Computed values

Ti3Te2Se2 (C2/m) by r2SCAN meta-GGA => volume per atom 22.4 Å³/atom